intermetallic ZrCuGaAl [Pmmm] by PET-MAD-S 1.6 (machine-learned potential) (remark: without LO-TO splitting) => highest zone-center phonon frequency 337 cm⁻¹
intermetallic WMoPt<sub>4</sub> [P4/mmm] by DFT-PBEsol (remark: without LO-TO splitting) => highest zone-center phonon frequency 237 cm⁻¹
calcium platinum copper germanide (CaPtCuGe<sub>2</sub>) [I-4m2] by DFT-PBEsol (remark: without LO-TO splitting) => highest zone-center phonon frequency 245 cm⁻¹
La3CuSnSe7 [P6_3], -1.2% biaxial strain in the (0001) plane by DFT (r2SCAN) (remark: without LO-TO splitting) => highest zone-center phonon frequency 255 cm⁻¹
In2Ga2Sb3As [P3m1], +1.5% biaxial strain in the (0001) plane by DFT (r2SCAN) (remark: without LO-TO splitting) => highest zone-center phonon frequency 214 cm⁻¹
Sn<sub>2</sub>GeSi [Pmm2] by hybrid DFT (HSE06) (remark: without LO-TO splitting) => highest zone-center phonon frequency 356 cm⁻¹
W2TiMoTe8 [P-6m2] by r2SCAN+rVV10 (remark: without LO-TO splitting) => highest zone-center phonon frequency 299 cm⁻¹
monoclinic Ba6SeSTe4 [C2/m] by DFT-PBEsol (remark: without LO-TO splitting) => highest zone-center phonon frequency 168 cm⁻¹
CdSiN<sub>2</sub> [I-42d], P = 20 GPa by DFT (r2SCAN) (remark: without LO-TO splitting) => highest zone-center phonon frequency 1011 cm⁻¹
Mg3BN3 [P4/mmm], at 5 GPa by DFT-PBEsol (remark: without LO-TO splitting) => highest zone-center phonon frequency 1773 cm⁻¹
W<sub>3</sub>S<sub>8</sub>O [Cmmm] by vdW-DF-cx (remark: without LO-TO splitting) => highest zone-center phonon frequency 543 cm⁻¹
CdLaAuGa [F-43m] by DFT (r2SCAN) (remark: without LO-TO splitting) => highest zone-center phonon frequency 144 cm⁻¹
Mn<sub>4</sub>Cs<sub>2</sub>Se<sub>3</sub>S [Amm2] by SevenNet-l3i5 (machine-learned potential) (remark: not the ground state; doubtful: it relaxed to a cell whose proportions differ from the given one's by over 8%; without LO-TO splitting) => highest zone-center phonon frequency 239 cm⁻¹
Mg<sub>2</sub>Cu<sub>4</sub>SiGeS<sub>8</sub> [Pm] by DFT (r2SCAN) (remark: without LO-TO splitting) => highest zone-center phonon frequency 503 cm⁻¹
SrCsH<sub>2</sub>F [P4/mmm], (001) plane strained biaxially by +2% by DFT (r2SCAN) (remark: without LO-TO splitting) => highest zone-center phonon frequency 960 cm⁻¹
ScInLi<sub>2</sub>Se<sub>3</sub>S [P1] by DFT (r2SCAN) (remark: without LO-TO splitting) => highest zone-center phonon frequency 345 cm⁻¹
Ti2N [P-3m1] by hybrid DFT (HSE06) (remark: without LO-TO splitting) => highest zone-center phonon frequency 587 cm⁻¹
NiCoGeSi<sub>3</sub> [R3m] by DFT (r2SCAN) (remark: without LO-TO splitting) => highest zone-center phonon frequency 384 cm⁻¹
cobalt disilicide (CoSi<sub>2</sub>) [I4/mcm] by hybrid DFT (HSE06) (remark: without LO-TO splitting) => highest zone-center phonon frequency 444 cm⁻¹
nickel palladium zinc arsenide (NiPdZn<sub>2</sub>As<sub>2</sub>) [P-4m2] by DFT-PBEsol (remark: without LO-TO splitting) => highest zone-center phonon frequency 239 cm⁻¹
indium gallium aluminum phosphide (In<sub>2</sub>GaAlP<sub>4</sub>) [Pm], -3% axial strain along [010] at fixed cross-section by GFN1-xTB (tight binding) (remark: without LO-TO splitting) => highest zone-center phonon frequency 397 cm⁻¹
lead cadmium tin sulfide (Pb<sub>3</sub>CdSnS<sub>5</sub>) [R3m] by DFT-PBEsol (remark: without LO-TO splitting) => highest zone-center phonon frequency 241 cm⁻¹
HgCd<sub>3</sub>S<sub>2</sub>Te<sub>2</sub> [P3m1], +2% strain applied along the [0001] axis by DFT (r2SCAN) (remark: without LO-TO splitting) => highest zone-center phonon frequency 270 cm⁻¹
magnesium cadmium zinc oxide (MgCdZnO<sub>3</sub>) [P-3m1] by DFT (r2SCAN) (remark: without LO-TO splitting) => highest zone-center phonon frequency 614 cm⁻¹